Simulation summary

the intermediate in the aqueous oxidation of the Si-H bond of Si(OH)-H on an edge of a ten-atom cage cut from silicon and capped with H, as on a (100) face (a cluster model of silicon) by peracetic acid with HF, 3 further explicit waters, etchant at 1 mol/L, its parts already together, multistep oxidation; at this point: adduct | ωB97M-V/SMD//B3LYP-D4 | Si-H Wiberg bond order (bond to the leaving group): 0.92 | partial charge on the central Si from IAO population analysis: 0.66 e | IAO atomic charge on the departing H atom: -0.14 e
second transition state in the aqueous cleavage of the Si-H bond of SiH2(SiH3)-H (a cluster model of silicon) by F⁻ with NH4⁺, 3 further explicit waters, etchant at 1 mol/L, its parts already together, associative path; at this point: Si-H breaks and H transfer | ωB97M-V/SMD//B3LYP-D4 | Si-H Wiberg bond order (bond to the leaving group): 0.26 | partial charge on the central Si from IAO population analysis: 0.77 e | IAO atomic charge on the departing H atom: -0.23 e
second transition state in the aqueous oxidation of the Si-H bond of Si(SiH3)F2-H (a cluster model of silicon) by H2O2 with HCl, 3 further explicit waters, etchant at 1 mol/L, its parts already together, multistep oxidation; at this point: Si-O forms, H-O forms, Si-H breaks, O-O breaks and H transfer | ωB97M-V/SMD//B3LYP-D4 | Si-H Wiberg bond order (bond to the leaving group): 0.61 | partial charge on the central Si from IAO population analysis: 1.40 e | IAO atomic charge on the departing H atom: -0.12 e | forming-bond Si–O Wiberg index: 0.05
first transition state in the aqueous oxidation of the Si-H bond of SiH2(SiH3)-H (a cluster model of silicon) by H2O2 with NH3, 3 further explicit waters, etchant at 1 mol/L, its parts already together, multistep oxidation; at this point: Si-O forms | ωB97M-V/SMD//B3LYP-D4 | Si-H Wiberg bond order (bond to the leaving group): 0.92 | partial charge on the central Si from IAO population analysis: 0.47 e | IAO atomic charge on the departing H atom: -0.17 e | forming-bond Si–O Wiberg index: 0.22
the intermediate in the aqueous oxidation of the Si-H bond of SiH2(SiH3)-H (a cluster model of silicon) by H2O2 with F⁻, 3 further explicit waters, etchant at 1 mol/L, its parts already together, multistep oxidation; at this point: adduct | ωB97M-V/SMD//B3LYP-D4 | Si-H Wiberg bond order (bond to the leaving group): 0.81 | partial charge on the central Si from IAO population analysis: 0.49 e | IAO atomic charge on the departing H atom: -0.26 e | WBI of the newly formed Si–F bond: 0.20
first transition state in the aqueous cleavage of the Si-H bond of Si-H on the dimer of a nine-atom cage cut from Si(100) and capped with H (a cluster model of silicon) by F⁻ with NH4⁺, 3 further explicit waters, etchant at 1 mol/L, its parts already together, associative path; at this point: Si-F forms | ωB97M-V/SMD//B3LYP-D4 | Si-H Wiberg bond order (bond to the leaving group): 0.93 | partial charge on the central Si from IAO population analysis: 0.26 e | IAO atomic charge on the departing H atom: -0.11 e | forming-bond Si–F Wiberg index: 0.14
second transition state in the aqueous oxidation of the Si-H bond of Si(SiH3)2(OH)-H (a cluster model of silicon) by H2O2 with HCl, 3 further explicit waters, etchant at 1 mol/L, its parts already together, multistep oxidation; at this point: H transfer | ωB97M-V/SMD//B3LYP-D4 | Si-H Wiberg bond order (bond to the leaving group): 0.93 | partial charge on the central Si from IAO population analysis: 0.59 e | IAO atomic charge on the departing H atom: -0.13 e